With PET-OMAD-S (machine-learned potential), we obtain for LaCsS<sub>2</sub> (R-3m) a bulk modulus K of 39 GPa. With DFT-PBEsol, we obtain for ZnLiP (F-43m) (at 6 GPa) a bulk modulus K of 95 GPa. Calculations on delafossite CuRhO2 (R-3m) with PET-OMat-S (machine-learned potential) yield a bulk modulus K of 157 GPa. Calculations on ZnCS<sub>3</sub> (R-3c) with MACE-MPA-0+D3(BJ) (machine-learned potential) yield a bulk modulus K of 69 GPa. With PET-MAD-S 1.6 (machine-learned potential), we obtain for MoHfC (P3m1) a bulk modulus K of 211 GPa. With DFT-PBEsol, we obtain for ordered AgBr<sub>0.25</sub>Cl<sub>0.75</sub> (Pm-3m) a bulk modulus K of 56 GPa. Calculations on TaYO<sub>4</sub> (I4<sub>1</sub>/amd) with PET-OMAD-S (machine-learned potential) yield a bulk modulus K of 134 GPa. With DFT-PBEsol, we obtain for CaCl<sub>2</sub> (Fm-3m) a bulk modulus K of 44 GPa.